First-principles data

* Tb2Fe2CSi2 [C2/m], (010) surface, 5.8 Å film: MACE-MPA-0 (machine-learned potential) surface energy γ 1.9 J/m^2
* TiLi2N2(11-20) surface [P-3m1, #164], 9.1 Å slab: GAM E_vac − E_CBM 2.1 eV
* UPb2 [Cmmm], (100) surface, 6.7 Å film: PBEsol net spin moment 0.6 μ_B/atom
* MgS [P63mc, #186]: r2SCAN length of lattice vector a 4.004 Å, c 19.51 Å, volumetric mass density 2.073 g/cm^3, mean NN distance 2.447 Å, closest atom–atom distance 2.444 Å; vs lab value: MgS (Fm-3m): density 2.68 g/cm³ (pycnometry)
* MgY2Sc [P4mm]: OFR2 density of electronic states g(E) within roughly 0.4 eV on either side of the Fermi level 1.426 states/eV per atom
* orthorhombic ZnGeN2, Cu dopant on a Zn site (CuZn), substitution level 1/8: PBEsol ΔE_sub 2.3 eV
* Zn2BaSi2O7 [Cmcm, #63]: r2SCAN calculated maximum bandgap in the neighbourhood of the Fermi energy 4.022 eV, calculated E_LUMO − E_HOMO 4.022 eV
* LuLiTe2(11-20) surface [R-3m, #166], 14.7 Å slab: HSE06 calculated energy gap 1.8 eV
* CdPb4S3Se2 [I4mm, #107]: PBEsol E_f -0.5 eV atom⁻¹
* AlInZnZr [Pmmm, #47], Ag dopant on an In site (AgIn), substitution level 1/8: r2SCAN density of electronic states g(E) within roughly 0.4 eV on either side of the Fermi level 0.267 states/eV per atom
* FeLaSi2 [Cmcm, #63]: HSE06 density of electronic states g(E) within roughly 0.4 eV on either side of the Fermi level 0.362 states/eV per atom
* Fe6ScGe6(10-11) surface [P6/mmm, #191], 3.8 Å slab: PBEsol (remark: not the ground state) work function 4.5 eV